Simulation summary

Ag1 C6 F5 (Cmcm) by DFT (LDA) => average electron effective mass 1.43 m₀